trigonal AgZn2ScO4 [P-3m1] was studied in HSE06, where its formation energy from the elements equals -2.0 eV atom⁻¹.

Within r2SCAN, orthorhombic B2AsP [Pca2_1] is found to have a calculated electronic band gap of 1.5 eV.

monoclinic copper metavanadate [P2_1/c] (ion: O, by: vacancy, directions: 1) was studied in r²SCAN (on a learned potential's structures, which DFT didn't relax again where its forces were small, with any size correction from that potential's own relaxations) (remark: here with no correction for the supercell's size), where its migration energy for vacancy-mediated O diffusion along the most favorable pathway equals 0.07 eV.

Within the study of a defect in DD-RSH-CAM (in r²SCAN's lattice), the K_{Ba} defect in monoclinic Ba3PtZrS6 [Cc] is found to have a donor level below the CBM (DD-RSH-CAM) of 2.12 eV, an EA − E_VBM of the defect (DD-RSH-CAM) of 0.97 eV and a deepest defect level from the nearest band edge (DD-RSH-CAM) of 0.97 eV.